r²SCAN ΔSCF on r²SCAN+rVV10 geometries gives a C atom (in C14H17Ru; bonded to 2 C, and to 3 Ta of the surface) of reacted Ru(EtCp)2 (split into C14H17Ru (on Ta) and H (on Ta)) on clean Ta(110) (surface coverage 0.81 nm⁻²) (remark: not checked against measurements; other products may be lower) a core-level C 1s binding-energy shift (relative to C bonded to H, 2 C and Ru in gaseous Ru(EtCp)2, the higher in binding energy of 2 such, after adding the adsorbate-free surface's work function) of -1.06 eV, an initial-state part of the C 1s shift (relative to C bonded to H, 2 C and Ru in gaseous Ru(EtCp)2, the higher in binding energy of 2 such, after adding the adsorbate-free surface's work function) of 1.83 eV and a final-state (screening) part of the C 1s shift (relative to C bonded to H, 2 C and Ru in gaseous Ru(EtCp)2, the higher in binding energy of 2 such, after adding the adsorbate-free surface's work function) of -2.89 eV.